formula	symmetry	case	functional	remark	surface formation energy [J/m2]	observed
metallic rhodium (111)	-	19.7 Å thick layer	PBEsol	-	2.4	-
monoclinic Al2 O7 Si2 (001)	C2/c, #15	4.4 Å thick layer	PBE	doubtful: it includes the strain energy of another functional's geometry	1.4	-
orthorhombic bismuth(III) fluoride (001)	Pnma, #62	7.6 Å thick layer	PBEsol	doubtful: it includes the strain energy of another functional's geometry	0.4	-
β-mercury(II) sulfide (110)	F-43m, #216	8.3 Å thick layer	PBEsol	-	0.2	-
orthorhombic Co1 Mo1 Ti1 (010)	Ima2, #46	11.7 Å thick layer	r2SCAN	-	2.8	-
2H-zinc(II) sulfide (11-20)	-	3.8 Å thick layer	PBE	doubtful: it includes the strain energy of another functional's geometry	0.3	-
bcc elemental chromium (110)	-	10.1 Å thick layer	PBE	doubtful	3.3	Cr (bcc, Im-3m): mean surface energy = 2.2 J/m²
monoclinic Al1 B2 N3 (010)	Cm, #8	7.9 Å thick layer	PET-MAD-S 1.6 (machine-learned potential)	-	1.5	-